DFT results

Within ωB97M-V/SMD//B3LYP-D4 with no outer waters and a literature proton hydration energy, the aqueous equilibrium [TiCl(OH)(H2O)4]²⁺ + Cl⁻ + H⁺ ⇌ [TiCl2(H2O)4]²⁺ + H2O (remark: not checked against measurements, and ωB97M-V/SMD's mean absolute error on binding constants is 8.1 log units) is found to have a log10 equilibrium constant (25 °C) of -7.3 and a ΔrG° at 25 °C of 41.4 kJ mol⁻¹.

Within r2SCAN meta-GGA, Y-substituted R3m InGaZnO4 (Ga-site fraction 6.25%, dopant density 7.7×10²⁰ cm⁻³) (crystal with Ga and Zn in separate layers, periodic array of neutral dopants, at the undoped r2SCAN lattice, site symmetry 3m) (remark: not checked against measurements) is found to have an average Y nearest-neighbor distance of 2.147 Å, a minimum nearest-neighbour distance of Y of 2.119 Å, a maximum nearest-neighbour distance of Y of 2.200 Å, a shift of Y away from its nominal lattice site of 0.05 Å and an average first-shell distance around the replaced atom in the undoped lattice of 1.932 Å.

The reaction O-H* + MoO2Cl2 → O-MoO2Cl* + HCl (first ligand exchange) on Ge(100)-(2×1) with OH-Ge-Ge-H dimers, all oriented the same way along the row (in-plane supercell area 1.28 nm²) was studied in r²SCAN+rVV10, where its Mo-O bond length of the newly formed bond in the product equals 1.85 Å.

the second transition state in the aqueous cleavage of the Si-Si bond of SiHF2-SiH3 (a cluster model of silicon) by F⁻ (3 further explicit waters, etchant at 1 mol/L, associative path; at this point: Si-O forms) was studied in B3LYP-D4/C-PCM, where its r(Si–Si_leaving) equals 2.377 Å, its absolute value of the imaginary frequency equals 78 cm^-1, its length of the forming Si–O bond equals 2.307 Å and its attack angle relative to the bond to the leaving group equals 177 degrees.

an excess Bi atom in non-crystalline Ti42C17N41 (largest-void insertion with ionic relaxation, mean of the per-site values) was studied in r2SCAN meta-GGA (remark: a learned potential made the glass), where its QB(Bi), relaxed site equals 0.45 e, its atomic volume of Bi at its relaxed site from Bader analysis equals 25.1 Å3, its on-site magnetic moment of bismuth in its relaxed configuration equals 0.0 μ_B and its nearest-neighbor distance of Bi in the relaxed structure equals 2.31 Å.

Within PBEsol on HSE06 geometries, the vacancy-H pair (V_N–H_i) in wurtzite GaN (space group P63mc) (charge +1, spin 1/2, about Cs symmetry, nucleus: Ga with 3 N at 1.91 to 1.95 Å, with the most spin, mean of 2 alike) (remark: this charge is never the stable one; the isotropic part lacks core polarization) is found to have a ⁶⁹Ga isotropic hyperfine coupling of 775 MHz and a ⁶⁹Ga anisotropic hyperfine parameter b (A∥ = a + 2b) of 48.9 MHz.

the reaction of [Ru(H2O)6]³⁺ with C7H5N2⁻ in water to give [Ru(C7H6N2)(OH)(H2O)4]²⁺ and H2O (ligand, in any protonation state: benzimidazole) was studied in ωB97M-V/SMD//B3LYP-D4 with 12 explicit outer waters (remark: this method missed its lab check; the method's mean absolute error on like measurements is 1.8 log units), where its decadic logarithm of the complexation constant at 25 °C equals 22.2 and its ΔrG° at 25 °C equals -126.5 kJ mol⁻¹.

the gas-phase dissociative electron attachment e⁻ + AsH2Et → AsH2⁻ + C2H5 was studied in B2GP-PLYP-D3(BJ)//ωB97X-D3(BJ) (remark: not checked against measurements), where its thermochemical onset at 0 K equals 1.38 eV.

one hydrogen atom introduced into the amorphous WN structure (one structural model, energetically preferred site, distances to N: 1.03, 2.33, 2.40 Å) was studied in r2SCAN meta-GGA (remark: a learned potential made the glass), where its AIM charge of H equals 0.46 e, its rough estimate of the partial volume of hydrogen equals 0.0 Å3 and its displacement of the most displaced host atom (N) equals 0.31 Å.

Within non-spin-polarized r²SCAN+rVV10//rev-vdW-DF2, the reaction Ir(acac)* + H* → Ir* + Hacac* on IrSi(011) (Hacac: acetylacetone (enol), acac: acetylacetonate) (remark: the same calculation in rev-vdW-DF2 missed its lab check; these minima needn't be the lowest) is found to have an activation barrier of the forward step, referenced to the local minimum just before the saddle point of 1.023 eV and an ETS − E(local minimum just after the TS) of 0.254 eV.

Within r²SCAN ΔSCF on r²SCAN+rVV10 geometries, an N atom (bonded to 2 H and N; accepting an H bond from O) of intact adsorbed N2H4 on amorphous InGaZnO4 with 6.9 OH per nm² (coverage 0.86 per nm²) (remark: not checked against measurements; one small patch, and a learned potential made the glass; the surface is metastable, as it has a lower form) is found to have a chemical shift ΔEb of the nitrogen 1s binding energy relative to nitrogen bonded to 2 hydrogen atoms and to nitrogen in N2H4 vapour of -1.12 eV, an initial-state contribution to the N 1s core-level shift relative to N bonded to 2 H and N in gas-phase N2H4 of 0.76 eV and a N 1s final-state shift vs. N with 2 H and one N as nearest neighbors in N2H4 vapor of -1.88 eV.

An Os-on-Si substitution (OsSi) in α-quartz SiO2 (total magnetic moment 1 μB for q = +1 and 0 μB for q = 0) was studied in DD-r²SCAN (remark: the spin is unsure; such values missed their lab check), where its Eem for electron capture at q = +1 (vertical, if radiative) equals 4.77 eV, its E_abs for electron photoemission to the conduction band from q = 0 (vertical) equals 7.18 eV, its vertical emission energy for radiative capture of a hole by the defect in charge state 0 equals 3.40 eV and its vertical photoionization energy for hole emission from charge state +1 equals 5.82 eV.

Within harmonic transition-state theory on RPBE//rev-vdW-DF2, the reaction Ni(EtCp)* → Ni(cyclo[C(CHCH3)CHCHCHCH])* + H* on Si-terminated NiSi2(111) (remark: a bond is so stretched that an adsorbate may be little more than its pieces) is found to have a common logarithm of the rate constant of the back reaction in s⁻¹ per site, at 300 °C and unit coverages of 6.4.

the aqueous cleavage of the Si-O bond of Si(OPO(OH)2)(OSiH3)2-OSiH3 (a cluster model of SiO2) by HF with H3O⁺ (3 further explicit waters, etchant at 1 mol/L, its parts already together, associative path) was studied in LC-ωPBE-D3(BJ)/SMD//B3LYP-D4 (remark: this method missed its lab check; the change with temperature is unreliable), where its decadic logarithm of the Eyring–Polanyi rate per bond in s⁻¹ at 80 °C with the pre-formed etchant complex at 1 mol dm⁻³ equals 3.7.

Within PBEsol + Boltzmann transport with a constant mean free path, C40 VSi2 (space group P6222) (r2SCAN structure) (remark: the same calculation in r2SCAN missed its lab check) is found to have an effective carrier density derived from the magnitude of the averaged Hall coefficient at 295 K of 4.70 ×10²² cm⁻³ and a Hall mobility per nm of mean free path at 295 K of 0.802 cm2/V·s.

the Al(CH3)Cl2 adsorbate on W(110) was studied in rev-vdW-DF2 (remark: some starts fell apart, so it may be short-lived), where its change in zero-point vibrational energy (ZPVE) upon adsorption equals 0.01 eV, its sum of net atomic Bader charges over the adsorbate equals -0.24 e, its ΔΦ (after minus before adsorption) at one adsorbate per 1.14 nm² equals -0.14 eV and its top harmonic vibrational frequency of the adsorbed species equals 3024 cm^-1.

near-interface trivalent silicon (two Si back bonds, one O back bond), HfSiO4 on Si(001) (0.6 Å into the Si from interface 2, the lower (001) face of Si against HfSiO4, total charge 0, reaction: Si• + HF → Si-F + H) was studied in HISS (remark: one path at one site in one model; the released atom ends up bonded, not free; an end point may not be fully relaxed; not checked against measurements), where its final-state energy relative to the isolated neutral dangling bond and gas-phase HF equals -0.87 eV and its E(separated products) − E(separated reactants) equals -0.16 eV.

Within r2SCAN meta-GGA, a (100)-oriented surface of ZrN (space group Fm-3m) (16.1 Å thick slab, relaxed (1×1) surface cell, cleaved between planes 2.29 Å apart, both surfaces terminated by Zr and N) is found to have a work function of 2.1 eV. Measurements on ZrN (Fm-3m) find a work function of 3.9 eV.

polar orthorhombic (Pca21) Hf0.5Zr0.5O2 with Co on 3.12% of the cation sites and compensating vacancies on 1.56% of the O sites (fully relaxed Zr16Hf15CoO63 supercell, one special quasi-random structure) was studied in r²SCAN+rVV10, where its effective coordination number around Co equals 5.5, its average bond length of Co equals 2.109 Å, its effective coordination number around Hf equals 6.7, its average bond length of Hf equals 2.128 Å, its effective coordination number around Zr equals 6.7 and its average bond length of Zr equals 2.143 Å.

The band of the symmetric C-H stretch of CH3 bonded to Si (2 modes per cell) at the reacting site after the step N-H* + SiMe3(NMe2) → N-SiMe2(NMe2)* + CH4 on β-Si3N4(0001) with 6.0 NH2 and 6.0 NH per nm² (1.5 nm² cell) was studied in r²SCAN+rVV10 (remark: such values missed their lab check in r2SCAN+rVV10; the product may have lower forms), where its intensity-weighted centroid of the harmonic frequencies equals 3002 cm^-1, its anharmonic wavenumber estimated from a Morse potential equals 2873 cm^-1 and its ω_harm (D in place of H) equals 2156 cm^-1.

Within ωB97X-D3(BJ), gaseous MgEt(NH2) (name: amido(ethyl)magnesium) is found to have a r(Mg-C) (center to ligand) of 2.091 Å, a r(Mg-N) of 1.897 Å and a ∠C–Mg–N of 180 degrees.

Within HISS, interstitial H in amorphous In-Ga oxide (In:Ga = 1:2) (mean over sites) (remark: a learned potential made the glass; not checked against measurements) is found to have a minimum one-hop energy barrier, proton to another O atom, q = +1 of 0.83 eV.

Within r²SCAN+rVV10, one He atom in borophosphosilicate glass with a 3:2:14 molar ratio of boron to phosphorus to silicon (model composition Si28B6P4O75) (guest stationary in the most stable position of one cell, its centre 2.92 Å from the nearest atom of the empty glass, nearest guest–host pair He–O at 2.94 Å) (remark: the glass is a bond-switching model) is found to have a Bader atomic charge Q(He) of -0.01 e, a max. glass-atom displacement of 0.02 Å and a glass-network distortion energy ΔE_dist of 0.00 eV.

Within transition-state theory on PBEsol with r²SCAN+rVV10's prefactor, isolated Ag_ad on Cu(100) (biaxial tension, ε = 1.5%) (remark: not checked against measurements) is found to have a k_hop per path along the easiest direction (T = 25 °C) of 16000 s⁻¹, a k_hop per path along the easiest direction (T = 100 °C) of 690000 s⁻¹, a k_hop per path along the easiest direction (T = 250 °C) of 5.2e+07 s⁻¹ and a k_hop per path along the easiest direction (T = 400 °C) of 5.7e+08 s⁻¹.

Within LAK on r²SCAN geometries, Ta-substituted R3m InGaZnO4 (Ga-site fraction 6.25%, dopant density 7.7×10²⁰ cm⁻³) (layered Ga/Zn ordering, periodically repeated neutral impurities, r2SCAN lattice of the pure host crystal, spin-orbit coupling not included) (remark: not checked against measurements) is found to have a n/ND of 2.

InP (space group F-43m) (biaxial tension, εxx = εyy, σzz = 0, z ⊥ (111)) was studied in DFT (PBEsol), where its average in-plane true stress at 24% biaxial strain equals 11.6 GPa and its average in-plane true stress at 26% biaxial strain equals 11.4 GPa.

P in place of one Si atom 4.9 Å below the Ni/Si-terminated NiSi(111) surface (axes b < a < c) was studied in r²SCAN+rVV10 on rescaled rev-vdW-DF2 geometries (remark: the same calculation in rev-vdW-DF2 missed its lab check on pure metals), where its substitutional impurity formation energy (μ_P set by gaseous PH3 minus 3/2 H2, μ_Si by bulk solid Si) equals -0.04 eV.

Within HSE06 on r²SCAN+rVV10 geometries, Si-doped m-ZrO2 (P21/c), 3.12 cat% Si (fully relaxed Zr31SiO64 supercell, one special quasi-random structure) (remark: not checked against measurements) is found to have a calculated electronic band gap (counting any defect levels) of 5.2 eV.

Within ωB97M-V//r²SCAN+rVV10, the etch step HBr(g) → Br (on 1 Ti) + H (on 1 O) (HBr splitting its H-Br bond, starting over Ti and O) on clean rutile TiO2(110) surface (1.15 nm² slab cell) (remark: not checked against measurements; sensitive to the slab's thickness) is found to have a reaction energy ΔEr from the isolated reactants to the product of -1.60 eV.

Within transition-state theory on r²SCAN+rVV10, the reaction Si-H + NH3 → Si-NH2 + H2 of one molecule with one Si-H bond in a-SiC:H with 42 at.% H (modeled as Si40C44H60) (one representative bond, length 1.49 Å, reacting Si center with 2 H and 2 C neighbors, departing H with 1 Si) (remark: not checked against measurements; the glass is a bond-switching model; no tunnelling or back reaction) is found to have a log10(A/s⁻¹) at 900 °C (ZPE term included in A) of 12.1.

Within LAK on r²SCAN geometries, Si3Ge (P-4m2) with Sb on 12.5% of the Ge sites (1.5×10²¹ cm⁻³) (ordered alloy, periodic array of neutral dopants, at the undoped r2SCAN lattice, no spin-orbit coupling) (remark: the same calculation in HSE06 missed its lab check) is found to have a calculated doping-induced change in the separation of the host-like conduction and valence band edges of -0.133 eV.

A C atom (in CO2; bonded to 2 O, and to O of the surface) of reacted CO2 (turned into CHO3 (with OH from the slab, on Hf)) on amorphous HfO2 bearing 6.7 OH groups per square nanometer (θ = 0.84 nm⁻²) was studied in r²SCAN ΔSCF on r²SCAN+rVV10 geometries (remark: not checked against measurements; one small patch, and a learned potential made the glass; other products may be lower), where its C 1s CLS in the initial-state approximation, relative to C bonded to 2 O in an isolated CO2 molecule equals -0.94 eV.